Computed values

At the r2SCAN+rVV10 level, magnesium and silicon co-doped AlN, hexagonal BN-like polymorph with planarity enforced, 16.7% and 16.7% of cation sites respectively (εxx = εyy = +1% referred to the wurtzite phase's (0001) plane, one SQS realization, Al32Mg8Si8N48) shows a mean qB(Al) of 2.52 e, a mean qB(Mg) of 1.70 e, a mean qB(Si) of 3.17 e and a mean qB(N) of -2.50 e.

At the r2SCAN+rVV10 level, layered hexagonal (held flat) AlN with Mg on 12.5% of the cation sites and Hf on 12.5% of the cation sites, with the dopants filling whole columns along c (Al36Mg6Hf6N48 supercell, zero stress) shows a mean qB(Al) of 2.52 e, a mean qB(Hf) of 2.35 e, a mean qB(Mg) of 1.71 e and a mean qB(N) of -2.40 e.

According to r2SCAN+rVV10, gallium and yttrium co-doped AlN, rocksalt phase, at 4.17% and 4.17% of the cation sites, respectively (0 GPa, Al44Ga2Y2N48 quasirandom supercell, single configuration) has a mean qB(Al) of 2.54 e, a mean qB(Y) of 1.97 e, a mean qB(Ga) of 1.77 e and a mean qB(N) of -2.48 e.

According to r2SCAN+rVV10, magnesium and titanium co-doped AlN, hexagonal BN-like polymorph with planarity enforced, 8.33% and 8.33% of cation sites respectively (εxx = εyy = -2% referred to the wurtzite phase's (0001) plane, one SQS realization, Al40Mg4Ti4N48) has a mean qB(Al) of 2.52 e, a mean qB(Mg) of 1.69 e, a mean qB(Ti) of 2.04 e and a mean qB(N) of -2.42 e.

At the r2SCAN+rVV10 level, rock salt AlN with As on 4.17% of the anion sites (Al48N46As2 supercell, zero stress) shows a mean qB(Al) of 2.53 e, a mean qB(N) of -2.54 e and a mean qB(As) of -2.42 e.

At the r2SCAN+rVV10 level, layered hexagonal (held flat) AlN with B on 8.33% of the cation sites and La on 8.33% of the cation sites (stress-free, one quasi-random Al40B4La4N48 cell) shows a mean qB(Al) of 2.51 e, a mean qB(B) of 2.24 e, a mean qB(La) of 1.78 e and a mean qB(N) of -2.42 e.

According to r2SCAN+rVV10, zinc and silicon co-doped AlN, hexagonal BN-like polymorph with planarity enforced, 16.7% and 16.7% of cation sites respectively (εxx = εyy = -1% referred to the wurtzite phase's (0001) plane, one SQS realization, Al32Zn8Si8N48) has a mean qB(Al) of 2.52 e, a mean qB(Zn) of 1.12 e, a mean qB(Si) of 3.15 e and a mean qB(N) of -2.39 e.

According to r2SCAN+rVV10, layered hexagonal (held flat) Al0.75Sc0.25N with Zn on 2.08% of the cation sites and Hf on 2.08% of the cation sites (stress-free, one quasi-random Al34Sc12HfZnN48 cell) has a mean qB(Al) of 2.51 e, a mean qB(Sc) of 1.88 e, a mean qB(Zn) of 1.13 e, a mean qB(Hf) of 2.37 e and a mean qB(N) of -2.32 e.

At the r2SCAN+rVV10 level, monoclinic (P21/c) HfO2 where Al occupies 6.25% of the cation sites and H occupies 3.12% of the anion sites (0 GPa, Hf30Al2O62H2 quasirandom supercell, single configuration) shows a mean qB(Al) of 2.59 e, a mean qB(Hf) of 2.71 e, a mean qB(O) of -1.38 e and a mean qB(H) of -0.61 e.

At the r2SCAN+rVV10 level, zinc and zirconium co-doped AlN, hexagonal BN-like polymorph with planarity enforced, 16.7% and 16.7% of cation sites respectively (εxx = εyy = 0% referred to the wurtzite phase's (0001) plane, one SQS realization, Al32Zn8Zr8N48) shows a mean qB(Al) of 2.52 e, a mean qB(Zn) of 1.11 e, a mean qB(Zr) of 2.29 e and a mean qB(N) of -2.24 e.